Calculated properties

[PBEsol ΔSCF on HSE06 geometries] amorphous HfO2 on amorphous InGaZn4O7, Ga atom (bonded to 6 O at 1.89 to 2.29 Å; 3.3 Å from the defect's centre; 0.2 Å into the amorphous InGaZn4O7 from the interface) at an O vacancy with added NH (charge +6; 1.6 Å into the amorphous InGaZn4O7 from the interface) in a stack (remark: atoms' shifts narrowly missed their lab check; one small model of the interface; includes a wider rearrangement of the stack; an unsure alignment; atoms move off their sites; the passivant doesn't stay bonded at the defect): Ga 2p CLS vs. mean BE inside defect-free a-InGaZn₄O₇ = 0.21 eV, initial-state contribution to the Ga 2p core-level shift relative to the mean line position inside defect-free amorphous InGaZn₄O₇ = 0.26 eV, core-hole screening part of the gallium 2p XPS peak shift from the mean position inside the defect-free amorphous InGaZn₄O₇ layer = -0.05 eV
[HISS] oxygen interstitial (O_i) in a-In-Ga-Zn-O with In:Ga:Zn = 3:1:2, site whose relaxed q = 0 state is a peroxy group, bonds in Å: first O to Zn 1.99, In 2.29 and In 2.36, second O to In 2.15 and 2.48 (remark: a learned potential made the glass; not checked against measurements, and a related check on crystals missed; a single hole may be bound too weakly; one site in one model): (-/0) CTL below the CBM = 0.99 eV, (2-/-) CTL below the CBM = 1.79 eV, (-/0) CTL above the VBM = 2.12 eV, (2-/-) CTL above the VBM = 1.32 eV
[ωB97X-D3(BJ)] the transition state of the gas-phase protolysis NbH3Cp2 + CH3OH → NbH2(CH3O)Cp2 + H2, singlet path: hydrogen–hydrogen separation in the developing bond = 0.87 Å, Mayer bond order of the forming H-H bond = 0.58
[GGA-PBEsol] amorphous SiO2 with 4.1 OH per nm², band of the antisymmetric C-H stretch of CH3 bonded to N (the 2nd highest in wavenumber of 3 such; 2 modes per cell) at the reacting site before the step O-H* + (O)2Hf(NEtMe)2* → (O)3Hf(NEtMe)* + HNEtMe (earlier: Hf(NEtMe)4 binds at O-H and loses NEtMe as HNEtMe, then the grafted group loses NEtMe as HNEtMe to another O-H), 1.5 nm² cell (remark: not checked against measurements; one small patch, and a learned potential made the glass; rough, from few k-points): infrared intensity per cell, sum of the two in-plane polarizations = 30 km/mol
[r2SCAN+rVV10] SiMe3Cl adsorbed on Si(100)-(2×1), with one Br on each dimer atom, undissociated, 0.85 molecules/nm²: deformation energy of the substrate = 0.00 eV, adsorbate strain energy (distortion/interaction analysis) = 0.00 eV, adsorbate-slab interaction energy, excluding deformation energies = -0.35 eV, non-local dispersion part of the adsorption energy = -0.24 eV
[r2SCAN on r2SCAN+rVV10 geometries] FSG (SiOF) with 7 at.% F (modeled as Si₃₆F₈O₆₈), reaction Si-O + HBr → Si-Br + H-O of one molecule with one Si-O bond, single typical site: bond length 1.62 Å, Si under attack with 4 O neighbors, departing O with 2 Si neighbors and a bond angle of 150° (remark: not checked against measurements; the glass is a bond-switching model): energy of the pre-reaction complex relative to the gas-phase molecule and the bare glass = 0.19 eV
[r2SCAN on HSE06 geometries] baddeleyite-type hafnium(IV) oxide, lutetium-titanium pair (Lu_Hf–Ti_Hf), charge 0, spin 1/2, about C1 symmetry, nucleus: Ti with 7 O at 1.82 to 2.24 Å, part of the defect, 2.08 Å from the atom with the most spin (remark: transition-metal guests' couplings missed their lab check; much of the isotropic part may be the PAW potential's error; the orbital term is left out, and may be large; in a test radical the isotropic part was over 25% off the all-electron value): isotropic HFCC of titanium-47 = 5.20 MHz
[LAK on r2SCAN geometries] non-crystalline Ga₂O₃, O atom (bonded to 3 Ga; 3.64 Å from the defect) at interstitial H (charge +1; as a hydroxyl; nearest metals Ga at 2.4 Å, Ga at 2.5 Å, Ga at 2.5 Å, Ga at 2.6 Å and Ga at 3.0 Å) (remark: such values missed their lab check; a learned potential made the glass): ¹⁷O C_Q = 5.15 MHz
[HSE06 on r2SCAN geometries] silver interstitial in amorphous Si₄O₅N₂, most stable site in each amorphous cell, cell-averaged (remark: not checked against measurements; a learned potential made the glass; charge or spin leaves the guest in some cells): (0/+) CTL above the VBM = 3.07 eV, (-/0) CTL above the VBM = 3.44 eV
[harmonic transition-state theory on r2SCAN+rVV10//rev-vdW-DF2] reaction I2* → 2 I* on Al-terminated D023-ZrAl3(110) (remark: the same calculation in rev-vdW-DF2 missed its lab check on barriers; no saddle was found on the path): log10 k_fwd (s⁻¹) at 200 °C = 13.0, log10 k_fwd (s⁻¹) at 300 °C = 13.1, log10 k_fwd (s⁻¹) at 400 °C = 13.1, base-10 logarithm of the per-site reverse rate constant in s⁻¹ at 300 °C and unit coverages = -10.2, log10 of the fraction of gas-phase collisions with the surface that lead to reaction at 300 °C = 0.0
[DD-PBE0 on HSE06 geometries] ordered Hf₀.₅Zr₀.₅O₂ (space group Pc, monoclinic), aluminum-fluorine pair (Al_Zr–F_O), polar orthorhombic phase, Hf and Zr in alternate (001) planes, charge +1, spin 1/2, on the O site with 2 Hf and 1 Zr at a mean 2.11 Å, about C1 symmetry, nucleus: Zr with 7 O at 2.08 to 2.26 Å, 3.6 Å from the atom with the most spin (remark: a lower, rearranged state exists): ⁹¹Zr quadrupole coupling constant C_Q = -16.0 MHz, site spin magnetisation (Voronoi-cell integration) = -0.001 electrons
[HSE06 ΔSCF on r2SCAN+rVV10 geometries] clean monoclinic ZrO₂(-111) surface, surface Zr atom (bonded to 5 O, and to Cl of the adsorbate; 1.0 Å below the adsorbate-free surface's top heavy atom; one of 2 alike) beside the adsorbed product of the step SiCl3* → SiCl2* + Cl* (earlier: Si2Cl6 dissociates at its bond to SiCl3; SiCl3 = trichlorosilyl), adsorbed at an areal density of 0.75/nm² (remark: its lab check passed, but had no case like this; the product may have lower forms; less sure for a transition metal in a compound): ΔE_B(Zr 3d5/2) relative to the substrate line = 0.32 eV
[PBEsol on rescaled r2SCAN geometries] gold (space group Fm-3m, cubic), substrate-free layer, 1.19 nm thick, parallel to the (111) plane, 5-atomic-layer slab, ordered O adsorption on the top side at a coverage of 6.8 × 10¹⁴ atoms/cm², conduction along [10-1] at 300 K (remark: not checked against measurements; partly reconstructed from the ideal cut): G_ball/W = 9.08 G₀/nm, Sharvin conductance per unit cross section G_Sh/A = 0.597 ×10¹⁵ S/m², ballistic conductance per area normalized to the bulk value = 0.650, fraction of bulk conductivity at the same constant scattering time = 0.486, ballistic conductance normalized to the clean-film value in the same crystallographic direction = 0.636
[CCSD(T)//ωB97X-D3(BJ)] gas-phase dissociation SiF(NMe2)2 → Si(NMe2)2 + F (remark: not checked against measurements): ΔE_diss(0 K) = 4.64 eV
[r2SCAN ΔSCF on r2SCAN+rVV10 geometries] bare (10-10) face of GaN, surface Ga atom (bonded to 3 N, and to O of the adsorbate; 0.1 Å above the adsorbate-free surface's top heavy atom) beside reacted RuO4 (split into O3Ru (on Ga and N) and O (on Ga)), adsorbed at an areal density of 1.01/nm² (remark: its lab check passed, but had no case like this; its calibration, in a metal, may not carry over; other products may be lower; less sure, as electrons probably drifted into a level that the hole pulls down): E_B(Ga 2p3/2) (adsorbate-free surface E_vac = 0, calibrated to one experimental line) = 1122.36 eV
[optB88-vdW//rev-vdW-DF2] reaction Al(N(CH3)2)3* → Al(N(CH3)2)2* + N(CH3)2* on Al/Ni-terminated NiAl(110) precovered with 21.9 Ni per nm², supercell area of 1.64 nm² (remark: the same calculation in rev-vdW-DF2 missed its lab check on clean surfaces' barriers; the program warned about an electronic state): intrinsic activation energy of the surface step, from the adsorbed reactant = 0.51 eV, E_TS − E(gas-phase reactant) = -3.17 eV, E_TS(covered) − E_TS(clean), both relative to the gas phase = -1.19 eV
[r2SCAN+rVV10] sixfold-coordinated site on the α-AlF₃ (01-12) surface, reaction Al* + 3 F* + 3 HBr(g) → Al vacancy + AlBr3(g) + 3 HF(g) at a top Al atom (originally bonded to 6 F), 1.92 nm² supercell (remark: this method missed its lab check on which materials etch): overall reaction energy per atom removed = 6.43 eV
[r2SCAN on HSE06 geometries] A-lanthanum sesquioxide, nitrogen-silicon pair (N_O–Si_La), charge +1, spin 1/2, on the O site with 6 La at a mean 2.73 Å, about Cs symmetry, nucleus: Si with 4 O at 1.65 to 1.68 Å, part of the defect, 3.62 Å from the atom with the most spin (remark: this charge is never the stable one; the isotropic part lacks core polarization): ²⁹Si isotropic hyperfine coupling constant = 0.91 MHz, axial component b of the ²⁹Si hyperfine tensor (A∥ = a + 2b) = -0.38 MHz
[PBEsol ΔSCF on r2SCAN+rVV10 geometries] hydroxylated w-ZnO(0001) with a bridging OH coverage of 5.6 nm⁻², surface O atom (bonded to H and Zn, and to In of the adsorbate; donating an H bond to O; 0.6 Å above the adsorbate-free surface's top heavy atom) beside the adsorbed product of the step O-H* + InMe2(dmp) → O-InMe(dmp)* + CH4 (dmp = 3-dimethylaminopropyl), adsorbed at an areal density of 0.92/nm² (remark: its lab check passed, but had no case like this; the slab has an unscreened polarization field; the slab's own field lowers the top's lines by roughly 0.2 eV against the substrate's; the product may have lower forms): E_B(O 1s) (adsorbate-free surface E_vac = 0, calibrated to one experimental line) = 534.18 eV, ΔE_B(O 1s) relative to the substrate line = 0.65 eV
[transition-state theory with Eckart tunneling on ωB97M-V//ωB97X-D3(BJ)] gas-phase abstraction from ZrF₄ by GeH₃ to form ZrF₃ and GeH₃F (remark: not checked against measurements): log10 k at 100 °C (high-pressure limit, k in cm³ molecule⁻¹ s⁻¹) = -25.8, log10 k at 200 °C (high-pressure limit, k in cm³ molecule⁻¹ s⁻¹) = -22.7, log10 k at 300 °C (high-pressure limit, k in cm³ molecule⁻¹ s⁻¹) = -20.9, log10 k at 400 °C (high-pressure limit, k in cm³ molecule⁻¹ s⁻¹) = -19.7
[HSE06 on r2SCAN geometries] non-crystalline In–Ga–Zn oxide with [In]:[Ga]:[Zn] = 3:2:1, O atom (bonded to 3 In and 1 Zn at 2.08 to 2.36 Å), melt-quench model no. 5, without defects (remark: such values missed their lab check; a learned potential made the glass): ¹⁷O C_Q = 3.81 MHz
[PBEsol on rescaled r2SCAN geometries] Mo (space group Im-3m), B-O pair (interstitial B and interstitial O), 108-site supercell, 2.92 Å apart, sharing 1 host neighbour, B beside 6 Mo, O beside 5 Mo (remark: not checked against measurements; the interaction reaches far, so further shells and periodic images may matter): pair binding energy (positive when binding is favorable) = 0.513 eV
[HSE06 hybrid DFT] Al₃YN₄ (space group Cm, monoclinic), rhodium-on-aluminum substitution (Rh_Al), ordered alloy, Wyckoff position 2a, coordinated by 4 N at an average distance of 1.95 Å: full width at half maximum of the emission band at 300 K for hole capture at charge -1 = 0.55 eV
[r2SCAN meta-GGA] non-crystalline In–Ga–Zn oxide with [In]:[Ga]:[Zn] = 1:4:1, O atom (bonded to 1 In and 3 Ga; 2.83 Å from the defect) at an O vacancy holding two H (charge 0; as two H on metals; the missing O was bonded to 3 Ga and 1 Zn; nearest metals Ga at 1.7 Å, Ga at 2.0 Å, Ga at 2.4 Å, Zn at 2.7 Å and Ga at 3.5 Å) (remark: such values missed their lab check; a learned potential made the glass): ¹⁷O C_Q = 1.95 MHz, η_Q = 0.41
[harmonic transition-state theory on optB88-vdW//rev-vdW-DF2] N₂H₄(ads) → 2 NH₂(ads) on Ru(0001) with 5.9 preadsorbed O atoms per nm², supercell area of 1.02 nm² (remark: the same calculation in rev-vdW-DF2 missed its lab check on clean surfaces' barriers): log10 k_fwd (s⁻¹) at 200 °C = 10.0, log10 k_fwd (s⁻¹) at 300 °C = 10.6, log10 k_fwd (s⁻¹) at 400 °C = 10.9, base-10 logarithm of the per-site reverse rate constant in s⁻¹ at 300 °C and unit coverages = 0.9
[r2SCAN meta-GGA] α-Al2O3 (space group R-3c), Ge on Al's site next to Zr on Al's site, in its lowest form at each charge (remark: the supercell may bias an open shell's anisotropy; not checked against measurements): strain derivative of the defect formation energy, dE_f/dε, for biaxial tension in the (001) plane, q = -1, E_F at the VBM = -884 meV/%, formation energy change per unit tensile strain under [100] uniaxial stress, q = -1, E_F at the valence band maximum = -312 meV/%
[harmonic transition-state theory on RPBE//rev-vdW-DF2] O transfer from adsorbed cyclo[CH(O)CH₂CH₂CHCHCH₂CH₂CH] to the Rh(100) surface to form adsorbed cod, cod: 1,5-cyclooctadiene: log10 k_fwd (s⁻¹) at 200 °C = 5.1, log10 k_fwd (s⁻¹) at 300 °C = 6.6, log10 k_fwd (s⁻¹) at 400 °C = 7.7, base-10 logarithm of the per-site reverse rate constant in s⁻¹ at 300 °C and unit coverages = 1.4
[HSE06 on r2SCAN geometries] amorphous GaZnO_x (Ga/Zn = 1/2), O atom (bonded to 2 Ga and 1 Zn; 2.95 Å from the defect) at an O vacancy holding two H (charge +2; as one H on metal and a hydroxyl; the missing O was bonded to 1 Ga and 3 Zn; nearest metals Ga at 1.7 Å, Zn at 2.1 Å, Zn at 2.3 Å, Zn at 2.9 Å and Ga at 3.4 Å) (remark: such values missed their lab check; a learned potential made the glass): ¹⁷O C_Q = 4.48 MHz
[PBEsol on r2SCAN geometries] an extra Ga atom in amorphous ZrO2, charge +3, mean over cells (remark: not checked against measurements; a learned potential made the glass): diffusion barrier for 10 Å of travel starting at the global-minimum site = 3.27 eV
[RPBE//r2SCAN+rVV10] bare anatase TiO2(101), reaction Ti(NMe2)3* → Ti(NMe2)2* + NMe2* (further dissociation; following Ti(NMe2)4 → Ti(NMe2)3* + NMe2*; the grafted Ti is bonded to three O of the surface), 1.16 nm² cell (remark: not checked against measurements): activation energy E_a = 1.52 eV, reverse barrier = 0.23 eV
[RPBE on r2SCAN geometries] amorphous Mo₂C with one Mo atom replaced by Au, averaged over the different sites (remark: not checked against measurements; a learned potential made the glass): substitution energy with bulk Au and bulk Mo as reference states = 1.31 eV
[HSE06 ΔSCF on r2SCAN geometries] non-crystalline In–Ga–Zn oxide with [In]:[Ga]:[Zn] = 2:1:2, In atom (with a share of the trapped electrons; neighbours O at 2.08, 2.12 and 2.13 Å; nearest metal Ga at 2.65 Å; 2.03 Å from the defect) at an O vacancy holding one H (charge -1; as H on metal; the missing O was bonded to 1 In, 1 Ga and 1 Zn; nearest metals Ga at 1.5 Å, Zn at 1.9 Å, In at 2.0 Å, Zn at 3.4 Å and Zn at 3.7 Å) (remark: not checked against measurements; a learned potential made the glass; it may ionize in a larger cell; metals trap two of the electrons, and in HSE06 such forms are almost never as stable as charge +1; without the cell's charged background, about 0.2 eV higher per unit of positive charge): In 3d chemical shift in binding energy, referenced to the average of all In sites in the defect-free film = -0.90 eV